Simulation summary

SbF<sub>3</sub> (space group P2<sub>1</sub>2<sub>1</sub>2<sub>1</sub>) by r²SCAN => energy above hull 5 meV/atom, cohesive energy 3.77 eV/atom, density 4.57 g/cm³, formation energy with spin-orbit coupling -2.465 eV/atom; vs lab value: SbF3 (Ama2): cohesive energy = 352 kcal/mol (298 K), density = 4.38 g/cm³ (288 to 298 K), formation enthalpy = -909 kJ/mol (298 K)
CeP2 (space group P21/c) by r²SCAN => states at the Fermi level 0.32 per eV per atom
BaCuMnTe<sub>3</sub> (space group Cmcm) by r2SCAN+rVV10 => quadrupole coupling size (Cu) 2.11 MHz, highest NQR line (Cu) 1.13 MHz, field gradient Vzz (Mn) 1.42 ×10²¹ V/m², field gradient's asymmetry (Mn) 0.32, quadrupole coupling size (Mn) 11.3 MHz, highest NQR line (Mn) 3.33 MHz
BaMg<sub>2</sub>P<sub>2</sub> (space group I4/mmm) by r²SCAN => gap slope with pressure -37.6 meV/GPa, calculated gap slope with log volume 1.80 eV, calculated least direct gap slope with log volume 1.96 eV, hydrostatic bulk modulus 47.8 GPa
AlGaCa$_3$Si$_2$ (space group Imm2, No. 44) by r²SCAN => states at the Fermi level 0.24 per eV per atom
CaAg2NiF6 (space group Pmmn) by r2SCAN+U => hole mass (along a) 8.8 m_e, hole mass (along b) 20 m_e
Ba<sub>2</sub>InTcO<sub>6</sub> (space group Fm-3m) by r²SCAN => magnetisation 0.17 T, spin polarisation at Fermi level 100 %
TiVMo<sub>4</sub> (space group C2/m) by r²SCAN => permittivity at 633 nm (ε1) -0.55, permittivity at 633 nm (ε2) 30
RaSr<sub>2</sub>S<sub>3</sub> (space group P-3m1) by r2SCAN + spin-orbit coupling => r2SCAN gap with the coupling 2.67 eV
MnNpO<sub>4</sub> (space group Cmmm) by r2SCAN+U => permittivity at 633 nm (ε1) 5.7, permittivity at 633 nm (ε2) 2.3
La<sub>4</sub>GeBiSe<sub>2</sub> (space group P2/m) by r2SCAN+rVV10 => wavelength (dip in reflectance) 620 nm, reflectance (dip in reflectance) 30 %
KMnVS<sub>3</sub> (space group Cmcm) by r²SCAN => hole mass (along c) 0.18 m_e, hole mass (along a) 0.45 m_e
Zr<sub>5</sub>Cu<sub>4</sub>Al (space group P4/mmm) by r²SCAN => magnetic moment 0.23 μB per atom
PtAg<sub>4</sub>Au (space group C2/m) by r²SCAN => resistivity times mean free path along worst axis 14.3 ×10⁻¹⁶ Ω m²
AlIrRuY$_2$ (space group Imm2, No. 44) by r²SCAN => interband ε2 (3 eV) 17, interband ε2 (5 eV) 7.0
La<sub>2</sub>Al<sub>3</sub>Ge<sub>4</sub> (space group Cmce) by r²SCAN => resistivity times mean free path along worst axis 53.0 ×10⁻¹⁶ Ω m²